Simulation summary

formula & symmetry & theory & formation energy per atom [eV atom⁻¹] & measured \\
\hline
Li2BeF4 & R-3 & revPBE+D3 & -3.03 & formation enthalpy = -2272.7 kJ/mol (hexagonal, 298 K) \\
Ba2GaSe4 & No. 14 & LAK & -1.65 & - \\
EuTiO3 & Pm-3m & vdW-DF2 & -3.46 & - \\
As2O5 (arsenic pentoxide) & No. 19 & r2SCAN & -1.21 & formation enthalpy = -924.9 kJ/mol (orthorhombic, 298.15 K) \\